We ran harmonic transition-state theory on RPBE//rev-vdW-DF2 on the reaction Rh(acac)3* → Rh(CH3C(O)CHC(CH2)O)(acac)2* + H* on Rh(111) precovered with 0.6 acac per nm² (1.57 nm² cell, acac: acetylacetonate) (remark: may be too fast, as any rise to the separated fragments isn't counted; the reactant is unbound in this method, so this means little) and found that its log10 of the rate constant of the forward reaction in s⁻¹ at 200 °C is 9.3, its log10 of the rate constant of the forward reaction in s⁻¹ at 300 °C is 9.9 and its log10 of the rate constant of the forward reaction in s⁻¹ at 400 °C is 10.4.